Compound & Space group & System & Functional & Vacuum work function [eV] \\
\hline
CuTiGe & Pnma & (010) surface, 3.8 Å film & PBEsol & 4.3 \\